Simulation summary

1. CoNiCa₂Si₄O₁₂ (space group C2): r2SCAN+U O rms displacement from equilibrium along a, ⟨u_a²⟩^(1/2), at 298 K 0.079 Å, r.m.s. amplitude of vibration of oxygen parallel to the b axis at 298 K 0.082 Å, rms displacement of O along c at 298 K 0.077 Å
2. LaZr2F11 (space group Ibam): DFT (r2SCAN) F rms displacement from equilibrium along a, ⟨u_a²⟩^(1/2), at 298 K 0.122 Å, r.m.s. amplitude of vibration of fluorine parallel to the b axis at 298 K 0.138 Å, rms displacement of F along c at 298 K 0.162 Å
3. Cr₂BaO₄ (space group Pmmn): r2SCAN+U O rms displacement from equilibrium along a, ⟨u_a²⟩^(1/2), at 298 K 0.073 Å, r.m.s. amplitude of vibration of oxygen parallel to the b axis at 298 K 0.076 Å, rms displacement of O along c at 298 K 0.069 Å
4. MgCa₂AsP (space group Cmc2₁): DFT (r2SCAN) Ca rms displacement from equilibrium along a, ⟨u_a²⟩^(1/2), at 298 K 0.097 Å, r.m.s. amplitude of vibration of calcium parallel to the b axis at 298 K 0.107 Å, rms displacement of Ca along c at 298 K 0.106 Å, Mg rms displacement from equilibrium along a, ⟨u_a²⟩^(1/2), at 298 K 0.088 Å, r.m.s. amplitude of vibration of magnesium parallel to the b axis at 298 K 0.096 Å, rms displacement of Mg along c at 298 K 0.104 Å
5. GeRuS (space group Pmn21): DFT (r2SCAN) Ge rms displacement from equilibrium along a, ⟨u_a²⟩^(1/2), at 298 K 0.074 Å, r.m.s. amplitude of vibration of germanium parallel to the b axis at 298 K 0.061 Å, rms displacement of Ge along c at 298 K 0.063 Å, Ru rms displacement from equilibrium along a, ⟨u_a²⟩^(1/2), at 298 K 0.053 Å, r.m.s. amplitude of vibration of ruthenium parallel to the b axis at 298 K 0.051 Å, rms displacement of Ru along c at 298 K 0.052 Å
6. dicopper sulfate (Cu₂SO₄) (space group Fddd): r2SCAN+rVV10 Cu rms displacement from equilibrium along a, ⟨u_a²⟩^(1/2), at 298 K 0.152 Å, r.m.s. amplitude of vibration of copper parallel to the b axis at 298 K 0.087 Å, rms displacement of Cu along c at 298 K 0.148 Å, S rms displacement from equilibrium along a, ⟨u_a²⟩^(1/2), at 298 K 0.103 Å, r.m.s. amplitude of vibration of sulfur parallel to the b axis at 298 K 0.068 Å, rms displacement of S along c at 298 K 0.105 Å
7. Ca3WO6 (space group R-3): DFT (r2SCAN) rms displacement of Ca along c at 298 K 0.082 Å, Ca RMS displacement ⊥ c at 298 K 0.075 Å, rms displacement of W along c at 298 K 0.065 Å, W RMS displacement ⊥ c at 298 K 0.061 Å, rms displacement of O along c at 298 K 0.087 Å, O RMS displacement ⊥ c at 298 K 0.081 Å
8. MnPSe₄ (space group C2/m): r2SCAN+rVV10 Se rms displacement from equilibrium along a, ⟨u_a²⟩^(1/2), at 298 K 0.104 Å, r.m.s. amplitude of vibration of selenium parallel to the b axis at 298 K 0.088 Å, rms displacement of Se along c at 298 K 0.092 Å
9. CdBaAsF (space group P4/nmm): DFT (r2SCAN) rms displacement of F along c at 298 K 0.118 Å, F RMS displacement ⊥ c at 298 K 0.113 Å
10. huntite-type gadolinium aluminium borate: DFT (r2SCAN) rms displacement of O along c at 298 K 0.080 Å, O RMS displacement ⊥ c at 298 K 0.068 Å
11. MnP2O7 (space group P21): r2SCAN+U O rms displacement from equilibrium along a, ⟨u_a²⟩^(1/2), at 298 K 0.093 Å, r.m.s. amplitude of vibration of oxygen parallel to the b axis at 298 K 0.086 Å, rms displacement of O along c at 298 K 0.097 Å
12. KCaBe₂B₂O₆F (space group P3̄1c): DFT (r2SCAN) rms displacement of B along c at 298 K 0.084 Å, B RMS displacement ⊥ c at 298 K 0.066 Å, rms displacement of O along c at 298 K 0.114 Å, O RMS displacement ⊥ c at 298 K 0.071 Å, rms displacement of F along c at 298 K 0.081 Å, F RMS displacement ⊥ c at 298 K 0.116 Å
13. Ti2Ni2AlSb (space group I-42d): DFT (r2SCAN) rms displacement of Sb along c at 298 K 0.064 Å, Sb RMS displacement ⊥ c at 298 K 0.061 Å
14. RuScSbO₆ (space group P4₂nm): DFT (r2SCAN) rms displacement of Sc along c at 298 K 0.059 Å, Sc RMS displacement ⊥ c at 298 K 0.066 Å, rms displacement of Ru along c at 298 K 0.047 Å, Ru RMS displacement ⊥ c at 298 K 0.051 Å, rms displacement of Sb along c at 298 K 0.049 Å, Sb RMS displacement ⊥ c at 298 K 0.053 Å
15. SrSi2B2O8 (space group Pnma): DFT (r2SCAN) B rms displacement from equilibrium along a, ⟨u_a²⟩^(1/2), at 298 K 0.069 Å, r.m.s. amplitude of vibration of boron parallel to the b axis at 298 K 0.068 Å, rms displacement of B along c at 298 K 0.068 Å, O rms displacement from equilibrium along a, ⟨u_a²⟩^(1/2), at 298 K 0.084 Å, r.m.s. amplitude of vibration of oxygen parallel to the b axis at 298 K 0.082 Å, rms displacement of O along c at 298 K 0.084 Å
16. RhO2 (space group P42/mnm): DFT (r2SCAN) rms displacement of Rh along c at 298 K 0.043 Å, Rh RMS displacement ⊥ c at 298 K 0.047 Å, rms displacement of O along c at 298 K 0.057 Å, O RMS displacement ⊥ c at 298 K 0.071 Å